Simulation summary

Compound, Space group, Case, Theory, Remark, Result
Cu2O(100) with 5.6 bridging OH per nm² (a model of copper's native oxide), -, "reaction O-H* + RuCpEt(CO)2 → O-Ru(C5H5)(CO)2* + C2H6 (RuCpEt(CO)2 = dicarbonyl(cyclopentadienyl)(ethyl)ruthenium), 1.43 nm² cell", r2SCAN+rVV10, this method missed its lab check on barriers, Ea from the adsorbed state 1.75 eV; transition-state energy referenced to the reactants at infinite separation 0.91 eV
amorphous 5:1:6 indium-gallium-zinc oxide, -, "Zn atom (with a share of the trapped electrons; neighbours O at 1.97, 2.04 and 2.05 Å; nearest metal In at 2.73 Å; 5.01 Å from the defect) at interstitial H (charge -1; as a hydroxyl; nearest metals Zn at 2.3 Å, In at 2.6 Å, In at 2.8 Å, Zn at 2.9 Å and In at 2.9 Å)", r2SCAN ΔSCF, "not checked against measurements; a learned potential made the glass; it may ionize in a larger cell; metals trap two of the electrons, and in HSE06 such forms are almost never as stable as charge +1; without the cell's charged background, about 0.2 eV higher per unit of positive charge", Zn 2p binding energy relative to the average for zinc in the defect-free film -0.28 eV
first intermediate species in the mechanism by which HF2⁻ splits the Ga–O linkage of GaF2(H2O)–OGa(OH)2(H2O) (a molecular cluster model of Ga2O3) in water, -, "3 further explicit waters, etchant at 1 mol/L, a path on which the metal first binds the new group; at this point: with the bond whole and a new group other than water on the metal", ωB97M-V/SMD//B3LYP-D4, -, Wiberg bond index of the Ga–O bond to the leaving group 0.38; IAO partial charge of the central Ga 1.36 e; IAO atomic charge on the departing O atom -0.83 e
wurtzite beryllia, -, "Hf_Be center, charge +2, no free-carrier scattering, 1e20 defects/cm³", PBEsol (partly with r2SCAN force constants) + T-matrix and Boltzmann transport, "the same calculation in r2SCAN missed its lab check on dopants that give free carriers; rough, as a distortion around the defect is nearly unstable", average phonon-defect scattering rate at 3 THz due to the mass difference only 220 ns⁻¹; average phonon-defect scattering rate at 4 THz due to the mass difference only 530 ns⁻¹; average phonon-defect scattering rate at 6 THz due to the mass difference only 74 ns⁻¹; average phonon-defect scattering rate at 8 THz due to the mass difference only 45 ns⁻¹; average phonon-defect scattering rate at 12 THz due to the mass difference only 54 ns⁻¹; average phonon-defect scattering rate at 16 THz due to the mass difference only 66 ns⁻¹
"hydroxyl-covered MgO(111) with a starting bridging OH coverage of 13.1 nm⁻², after ligand exchange of 1.1 OH per nm² for Cl", -, "reaction OH(surface) + HCl(g) → Cl(surface) + H2O(g), 0.92 nm² cell", rev-vdW-DF2//r2SCAN+rVV10, not checked against measurements, ΔEr averaged over coverage from 0 to this value -0.36 eV
fcc Cu(111) / Al4-terminated Pnma Al3Ni(011) junction, -, "listed from the bottom up, matched at 20:2 surface cells, strained by up to 2.1%, each crystal's close-packed rows turned from the last one's by 7°", RPBE, the same calculation in r2SCAN missed its lab check; an idealized interface, "Cu/Al3Ni work of adhesion, Cu lower and Al3Ni upper 2.00 J m⁻²"
SiH4 adsorbed at the bare (001) facet of anatase-phase TiO2, -, "coverage 0.78 per nm², reacted: split into SiH3 (on O) and H (on Ti), 1 Si-H bond opened", rev-vdW-DF2//r2SCAN+rVV10, not checked against measurements; the real surface's reconstruction is left out; other products may be lower, "ΔE_ads, reactive, from the gas phase (exothermic < 0) -1.17 eV"
gas-phase reaction RuO4 → RuO3 + O, -, -, CCSD(T)//PBE0-D3(BJ), not checked against measurements, bond-breaking enthalpy at 298 K 371.0 kJ mol⁻¹
CH3–Si(111) with 100% coverage of the atop sites, -, "surface C atom (bonded to 3 H, and to C of the adsorbate; 2.1 Å above the adsorbate-free surface's top heavy atom) beside reacted CO2 (turned into C2H3O2 (with CH3 from the slab, on Si)), coverage 0.87 per nm²", HSE06 ΔSCF on r2SCAN+rVV10 geometries, other products may be lower, "C 1s BE (vs. E_vac of the adsorbate-free surface, one-point calibration to experiment) 289.80 eV"
BH2OC(CH3)(CHC(CH3)(O))* on Mo(111), -, -, detailed balance with unit sticking on rev-vdW-DF2, this method missed its lab check on binding energies, base-10 logarithm of the desorption rate constant in s⁻¹ at 200 °C -14.4; base-10 logarithm of the desorption rate constant in s⁻¹ at 300 °C -8.6; base-10 logarithm of the desorption rate constant in s⁻¹ at 400 °C -4.5
CHCCHCHCCH(a) → CHCCHCHC(a) + CH(a) on the tungsten (110) surface, -, -, optB88-vdW//rev-vdW-DF2, the same calculation in rev-vdW-DF2 missed its lab check, activation energy from the adsorbed reactant 1.05 eV; transition-state energy relative to the gas-phase reactant -7.19 eV
"aqueous conversion of [Hg(C2H8N2)(H2O)4]²⁺ (octahedral, singlet, ligand bound by 2 amine N) to [Hg(C2H9N2)(OH)(H2O)]²⁺ (T-shaped, singlet, ligand bound by 1 amine N, protonated at amine N)", -, "balanced by liquid water; ligand, in any protonation state: ethylenediamine", ωB97M-V/SMD//B3LYP-D4 with 12 explicit outer waters and a learned potential's vibrations, not checked against measurements; unsure by about 10 kJ/mol, change in standard Gibbs free energy at 25 °C 6.0 kJ mol⁻¹
non-crystalline SiBCN with 8 atom % H (represented by Si28B24N54C8H10), -, "reaction B-N + NH3 → B-NH2 + H-N of one molecule with one B-N bond, at one 1.46 Å bond picked for a low transition state, with the attacked B bonded to 1 N and 2 C, and the leaving N to 1 B and 2 Si at angles of 98° and 130° to the bond", r2SCAN+rVV10, this method missed its lab check on reaction energies; the glass is a bond-switching model; this glass's gap and easiest reactions may be those of defects; the attacked bond doesn't fully break, "reaction free energy (25 °C, 1 bar of each gas) -0.08 eV; reaction free energy (400 °C, 1 bar of each gas) 0.57 eV; reaction free energy (900 °C, 1 bar of each gas) 1.40 eV"
Br_S defect in a free-standing 1T-PtS2 monolayer, -, -, HSE06, a hybrid suits the metal reservoir poorly; not checked against measurements, q = 0 formation energy w.r.t. solid Br and α-S 0.90 eV
amorphous Si3N4 with 4.3×10¹⁴ cm⁻² NH2 and 4.3×10¹⁴ cm⁻² NH, -, "reaction Ru(dmbd)(CO)3 → Ru(dmbd)(CO)2* + CO (Ru(dmbd)(CO)3 = tricarbonyl(2,3-dimethylbutadiene)ruthenium) at a full inhibitor layer of acetic acid (bound by AcOH + NH2* → C2H3O2* + NH3; 4.3 per nm²), less one molecule per cell,, 1.16 nm² cell", rev-vdW-DF2//r2SCAN+rVV10, not checked against measurements; its edge-sharing tetrahedra may be unusually reactive; one patch of a glass that a learned potential made; the separated products may be too high; the slab has a lower form, "reaction energy including product desorption, relative to the separated reactants 0.81 eV"
zinc-blende AlP, F-43m, Na on Al's site, DD-RSH-CAM, -, "nearest-neighbour distance dNN of Na (neighbour: P), charge +2 2.73 angstrom; Na dopant offset from the lattice site at q = +2 0.77 angstrom; nearest-neighbour distance dNN of Na (neighbour: P), charge +1 2.70 angstrom; Na dopant offset from the lattice site at q = +1 0.75 angstrom; nearest-neighbour distance dNN of Na (neighbour: P), charge 0 2.63 angstrom; Na dopant offset from the lattice site at q = 0 0.29 angstrom"
tetragonal stannous oxide, -, Pd_i center, HSE06, -, "nearest-neighbour distance dNN of Pd (neighbour: Sn), charge 0 2.49 angstrom"
amorphous 1:3:6 indium-gallium-zinc oxide, -, "In atom (neighbours O at 2.03, 2.08, 2.19, 2.46, 2.48 and 2.50 Å; nearest metal Ga at 3.16 Å), defect-free, quenched sample 4", HSE06 ΔSCF on r2SCAN geometries, not checked against measurements; a learned potential made the glass, In 3d binding energy relative to the average for indium in the defect-free film 0.42 eV
amorphous 4:1:1 indium-gallium-zinc oxide, -, "H atom (neighbours Zn at 1.64 Å (which has 3 O), In at 1.95 Å (5 O); nearest O at 2.35 and 2.77 Å) at an O vacancy holding one H (charge -1; as H on metal; the missing O was bonded to 3 In and 1 Zn; nearest metals Ga at 1.7 Å, In at 1.7 Å, In at 2.5 Å, In at 2.9 Å and Zn at 3.2 Å)", HSE06 on r2SCAN geometries, "such values missed their lab check, which had only other elements; a learned potential made the glass; metals trap two of the electrons, and in HSE06 such forms are almost never as stable as charge +1", quadrupolar coupling C_Q(²H) 0.070 MHz; η (EFG) 0.18
F_O in a-InGaZnO4 (cooling rate 270 K/ps), -, "at an O site originally bonded to Ga at 1.90 Å, Zn at 1.98 Å, Zn at 2.05 Å, In at 2.19 Å, Fermi level at the conduction band minimum, against ½F2 and ½O2", DD-PBE0, a learned potential made the glass; not checked against measurements; one site in one model; includes a lasting rearrangement of the glass, formation energy in charge state -1 0.26 eV
an isolated pair of neutral Cd and Ir atoms, -, "lowest electronic state found, relative to the separate atoms", scalar-relativistic r2SCAN, "not checked against measurements; lacks spin-orbit coupling, which matters here", two-body interaction energy at 1.8 Å separation 7.996 eV; two-body interaction energy at 2 Å separation 2.355 eV; two-body interaction energy at 2.2 Å separation -0.067 eV; two-body interaction energy at 2.4 Å separation -0.983 eV
3C-SiC, F-43m, "interstitial As, charge +5, no free-carrier scattering, 1e20 defects/cm³", HSE06 (partly with r2SCAN force constants) + T-matrix and Boltzmann transport, the same calculation in r2SCAN missed its lab check on dopants that give free carriers; the defect's scattering is probably a little low; may not be converged in the phonon mesh, lattice thermal conductivity κL at 200 K 280 W/m·K; lattice thermal conductivity κL at 400 K 154 W/m·K; lattice thermal conductivity κL at 600 K 112 W/m·K
an isolated pair of neutral Y and Pt atoms, -, "lowest electronic state found, spin-unrestricted", scalar-relativistic PBE0, unlike r2SCAN's, net unpaired electron count at an internuclear distance of 0.8 Å 1
hydroxylated alpha-Al2O3 (0001) carrying 15.3 × 10¹⁴ bridging OH/cm², -, "band of the O-H stretch of hydrogen-bonded OH bonded to two Al (mixed with the O-H stretch of weakly hydrogen-bonded OH bonded to two Al; the highest in wavenumber of 3 such; one mode per cell) at the reacting site after the step O-H* + SiMe3Cl → O-SiMe3* + HCl, 1.4 nm² cell", r2SCAN+rVV10, the product may have lower forms, average length of the bonds undergoing the stretching vibration 0.957 angstrom; Cartesian spring constant between the bonded atoms along the internuclear axis 49.8 eV/Å²; share of the assigned vibration in the band 77 %; H···C H-bond distance 2.01 angstrom
the gas-phase dissociation SnFI⁺ → SnI + F⁺, -, -, ωB97M-V//ωB97X-D3(BJ), not checked against measurements, energy change on dissociation at 0 K 13.27 eV
pair of neutral Br and Te atoms in vacuum, -, "lowest electronic state found, relative to the separate atoms", scalar-relativistic Hartree-Fock, not checked against measurements, two-body interaction energy at 0.3 Å separation 10728.8 eV; two-body interaction energy at 0.35 Å separation 7321.0 eV; two-body interaction energy at 0.4 Å separation 5125.4 eV; two-body interaction energy at 0.45 Å separation 3617.3 eV; two-body interaction energy at 0.5 Å separation 2639.4 eV; two-body interaction energy at 0.6 Å separation 1514.8 eV
aqueous cleavage of the Si-O bond of Si(OH)3-OCH3 (a cluster model of deposited SiO2) by F⁻, -, "3 further explicit waters, etchant at 1 mol/L, associative path", ωB97M-V/C-PCM//B3LYP-D4, this method missed its lab check, Gibbs free energy of activation ΔG‡ at 25 °C for the greatest climb from the reactants or any previously reached minimum 62.9 kJ mol⁻¹; log10 of the per-bond transition state theory rate in s⁻¹ at 25 °C in 1 M etchant 1.8
"initially bare Al(110), after adsorbing 6.7 Cl per nm²", -, "reaction HCl(g) → Cl(surface) + 1/2 H2(g), 0.90 nm² cell", RPBE//r2SCAN+rVV10, r2SCAN+rVV10 missed its lab check, ΔEr averaged over coverage from 0 to this value -1.10 eV
"SiMe2(NMe2)2 adsorbed on bare CoSi2(111), ending in a Si-Co-Si trilayer", -, "coverage 0.91 per nm², intact", r2SCAN+rVV10, -, shortest N-Si bond length between adsorbate and surface 2.11 angstrom; maximum adsorption-induced Si–N bond length change 0.113 angstrom; maximum adsorption-induced C–N bond length change 0.053 angstrom; maximum adsorption-induced Si–C bond length change -0.014 angstrom
hydroxylated wurtzite ZnO(0001) surface with 5.6 OH per nm² in bridge sites, -, "surface Zn atom (bonded to 3 O; 1.6 Å below the adsorbate-free surface's top heavy atom; one of 2 alike) beside intact adsorbed aniline, coverage 0.92 per nm²", r2SCAN ΔSCF on r2SCAN+rVV10 geometries, "the slab has an unscreened polarization field; the slab's own field lowers the top's lines by roughly 0.2 eV against the substrate's; its calibration, in a metal, may not carry over; a bond of the surface opens", "Zn 2p3/2 BE (vs. E_vac of the adsorbate-free surface, one-point calibration to experiment) 1024.80 eV"
ZnO in the P63mc structure containing 8.8×10²⁰ hafnium impurities per cubic centimeter on 2.08% of the zinc lattice positions, -, "periodic array of neutral dopants, at the undoped r2SCAN lattice, no spin-orbit coupling", TASK on r2SCAN geometries, the same calculation in HSE06 missed its lab check, calculated shift in bandgap energy from the undoped to the doped crystal (host-like band edges) -0.095 eV
Al(N(CH3)2)2F adsorbed on Al/Ir-terminated IrAl(110), -, -, detailed balance with unit sticking on r2SCAN+rVV10//rev-vdW-DF2, the same calculation in rev-vdW-DF2 missed its lab check on binding energies, base-10 logarithm of the desorption rate constant in s⁻¹ at 200 °C -13.5; base-10 logarithm of the desorption rate constant in s⁻¹ at 300 °C -7.7; base-10 logarithm of the desorption rate constant in s⁻¹ at 400 °C -3.7